Calculated properties

AuPd2InSn2 (space group P-3m1), (11-20) surface, 6.8 Å film by hybrid DFT (HSE06) (remark: doubtful: it includes the strain energy of another functional's geometry) → surface energy γ 0.65 J m-2
(110)-oriented Ru₂WZn surface (space group P4/mmm, No. 123), film thickness 4.3 Å by optB88-vdW → workfunction 5.03 eV
(001)-oriented BaCaSn surface (space group Pnma, No. 62), film thickness 9.6 Å by DFT (PBEsol) → VBM depth below vacuum 2.43 eV
Fe2Rh2Pt5 (space group Fmmm), (010) surface, 11.4 Å film by DFT (PBEsol) → workfunction 5.29 eV
Hg₂Se₃Zn (space group P3m1, No. 156), Cl_Se (next to 4 Hg), 1 of 12 replaced by DFT (r2SCAN) (remark: doubtful) → substitution energy -0.04 eV
S₂Se₂SnTi (space group Cm, No. 8), V_Sn× (next to 4 S and 2 Se), 36-atom supercell by hybrid DFT (HSE06) → DOS within ~0.4 eV of E_F 0.061 states/eV per atom
Ba₃Ca₄PbTe₈ (space group I4/mmm, No. 139) by DFT (PBEsol) → volume 36.0 Å³/atom
NaLi2Nb3Rh3In3 (space group Imm2) by DFT (r2SCAN) → bulk elastic modulus 142 GPa